Simulation summary

When antipolar orthorhombic (Pbca) HfO2 with N on 3.12% of the anion sites and compensating vacancies on 1.56% of the O sites (clamped to the polar phase's (111) plane at +2% biaxial strain, in its own lowest orientation, Hf32O61N2 cell) is calculated with r²SCAN+rVV10, the mean qB(Hf) is 2.72 e, the mean qB(O) is -1.37 e and the mean qB(N) is -1.74 e. When the noncentrosymmetric orthorhombic Pca2₁ polymorph of Hf0.5Zr0.5O2 (in-plane lattice fixed to the polar phase's (101) plane at +3% biaxial strain, most stable orientation of this phase, one Hf16Zr16O64 special quasirandom structure) is calculated with r²SCAN+rVV10, the mean qB(Hf) is 2.74 e, the mean qB(Zr) is 2.69 e and the mean qB(O) is -1.36 e. When antipolar orthorhombic (Pbca) HfO2 with uncompensated vacancies on 1.56% of the O sites (clamped to the polar phase's (001) plane at 0% biaxial strain, in its own lowest orientation, Hf32O63 cell) is calculated with r²SCAN+rVV10, the mean qB(Hf) is 2.69 e and the mean qB(O) is -1.37 e. When non-polar orthorhombic (Pbcn) HfO2 with N on 1.56% of the anion sites and H on 1.56% of the anion sites (Hf32O62NH periodic cell, no epitaxial constraint, relaxed lattice) is calculated with r²SCAN+rVV10, the mean qB(Hf) is 2.73 e, the mean qB(O) is -1.37 e, the mean qB(N) is -1.70 e and the mean qB(H) is -0.67 e. When the noncentrosymmetric orthorhombic Pca2₁ polymorph of HfO2 (+3% biaxial strain relative to the polar phase's (101) plane, lowest-energy orientation for this phase) is calculated with r²SCAN+rVV10, the mean qB(Hf) is 2.74 e and the mean qB(O) is -1.37 e.